Calculated properties

- the reaction Al(CH3)2Cl* + ZrF4* → Al(CH3)2ClF* + ZrF3* on Al-terminated D023-ZrAl3(110): optB88-vdW//rev-vdW-DF2 (remark: this method puts whole depositions too far uphill) reaction energy with each species adsorbed separately 0.48 eV
- on Rh(100), the step Rh(cyclo-CCHCHCHCH)(CH2CHCHCH2)(a) → Rh(CH2CHCHCH2)(a) + cyclo-CCHCHCHCH(a): optB88-vdW//rev-vdW-DF2 (remark: this method puts whole depositions too far uphill; an adsorbate's ring lies on the surface, and has nearly left its metal) reaction energy with each species adsorbed separately 0.68 eV
- reaction Ir(MeCp)(cod)* → Ir(cyclo[CCH2CH2CHCHCH2CH2CH])(MeCp)* + H* on Ir(100), cod: 1,5-cyclooctadiene: rev-vdW-DF2 (remark: this method puts whole depositions too far uphill; an adsorbate's ring lies on the surface, and has nearly left its metal) reaction energy with each species adsorbed separately -3.46 eV
- Ge(001) surface with a 2×1 surface unit cell and Cl termination, reaction P(SiH3)3(g) + Cl* → P(SiH3)2* + SiH3Cl(g) (exchange with a surface group; the two bonds swap partners) at a surface Ge atom, 2.56 nm² cell: r2SCAN+rVV10 (remark: not checked against measurements) energy of reaction between isolated reactants and isolated products -0.56 eV, energy change from separated reactants to products still adsorbed on the surface -0.40 eV